Calculated properties

At the vdW-DF3-opt2 level, Cs2AuBr in Fm-3m shows an energy of formation of -1.2 eV per atom.
According to PET-OMat-S (machine-learned potential), LaCu2GeSi in I4mm has a bulk modulus of 99 GPa.
According to SevenNet-l3i5 (machine-learned potential), CaCoSn in P4/nmm has a lowest optical phonon at the zone centre (negative if imaginary) of 35.44 cm⁻¹.
At the r²SCAN+rVV10 level, CdPbSSe in P-6m2 shows a hole mass (harmonic mean over directions) of 0.390 m_e.
At the DFT (PBEsol) level, VW2CN2 in C2 (pressurized to 5 GPa) shows a lowest optical phonon at the zone centre (negative if imaginary) of 228.2 cm⁻¹.
According to DFT (r2SCAN), LiLuZn in P-62m has a bulk modulus of 50 GPa.
According to DD-PBE0, Be2Hg2ZnS5 in I-4m2 (-2.4% uniaxial strain parallel to [110]) has a calculated band gap of 2.0 eV.
At the PET-OMat-S (machine-learned potential) level, CuHg2GaSe3S in Cm shows a shear modulus (Hill average) of 19.96 GPa, a Young's modulus (Hill average) of 53.03 GPa, a highest zone-centre vibration of the computed cell of 281.5 cm⁻¹, a Poisson's ratio (Hill average) of 0.328, a longitudinal speed of sound in a polycrystal of 3.454 km/s and a transverse speed of sound in a polycrystal of 1.746 km/s.
According to hybrid DFT (HSE06), Pb5SnS4Se2 in P-3m1 (+1.2% biaxial strain parallel to (11-20)) has a calculated band gap of 0.6 eV.
According to PET-MAD-S 1.6 (machine-learned potential), Sc6Si2TeSe3 in C2 has a bulk modulus of 69 GPa.
According to DFT (PBEsol), TaW2CN2 in Cm has a longitudinal speed of sound in a polycrystal of 6.798 km/s, a transverse speed of sound in a polycrystal of 4.003 km/s and an elastic Debye temperature of 606.8 K.
At the r²SCAN+rVV10 level, V2InC in P63/mmc shows a volume of 13 Å³ per atom.